Simulation summary

Task: estimate the r2SCAN+rVV10 result for one Ni atom on free-standing monolayer 1H-MoS2 with one S vacancy in the upper face, at 2% biaxial tension (at the transition state for passing through).
Answer: deformation energy of the sheet 2.49 eV

Task: estimate the r2SCAN+rVV10 result for isolated In atom on substrate-free 1H-MoS₂ single layer with a same-side S vacancy pair on nearest-neighbour sites of the upper face (at the transition state for passing through).
Answer: deformation energy of the sheet 5.73 eV